## alpha-cristobalite SiO2 (101) surface carrying 4.9 × 10¹⁴ single silanols/cm², band of the O-H stretch of weakly hydrogen-bonded OH bonded to Si (the lower in wavenumber of 2 such; one mode per cell) at the reacting site after the step Mg-O-H* + HfCl4 → Mg-O-HfCl3* + HCl (earlier: MgCp2 binds at O-H and loses Cp as CpH, then H2O replaces the grafted group's Cp with OH, releasing CpH), cell area 1.6 nm²
r²SCAN+rVV10 results
remark: such values missed their lab check in r2SCAN+rVV10; the product may have lower forms; rough for a hydrogen-bonded group
anharmonic frequency (Morse estimate): 3477 1/cm

## β-Si3N4(0001) with 6.0 NH2 and 6.0 NH per nm², band of the symmetric N-H stretch of weakly hydrogen-bonded NH2 bonded to Si (4 modes per cell) at the reacting site before the step N-H* + HfCl4 → N-HfCl3* + HCl, 1.5 nm² cell
r²SCAN+rVV10 results
remark: such values missed their lab check in r2SCAN+rVV10; rough for a hydrogen-bonded group
anharmonic frequency (Morse estimate): 3340 1/cm

## hydroxylated monoclinic HfO2(-111) with terminal and bridging OH densities of 2.3 and 2.3 nm⁻² respectively, band of the O-H stretch of hydrogen-bonded OH bonded to two Hf (2 modes per cell) at the reacting site before the step O-H* + Si(nPr)Cl3 → O-Si(nPr)Cl2* + HCl, cell area 1.3 nm²
r²SCAN+rVV10 results
remark: such values missed their lab check in r2SCAN+rVV10; rough for a hydrogen-bonded group
anharmonic frequency (Morse estimate): 2811 1/cm